Simulation summary

[TASK] F-decorated O vacancy near the interface of amorphous ZrO2 on amorphous Al2O3, within non-crystalline Al2O3, 5.2 Å from interface no. 1 (remark: one site in one model; one charge is only metastable; the glass itself may hold the carrier; involves a charge at which the stack's own anions bond to each other; the same calculation in HSE06 missed its lab check): Fermi level above the amorphous ZrO2 VBM at which charge states +3 and +2 have equal formation energy = -0.14 eV
[TASK] V_O near the a-ZrO2/a-SiO2 interface, interface 2, depth 5.7 Å into a-ZrO2, 3 zirconium neighbors (remark: one site in one model; the same calculation in HSE06 missed its lab check): Fermi level above the amorphous ZrO2 VBM at which charge states +1 and 0 have equal formation energy = 3.14 eV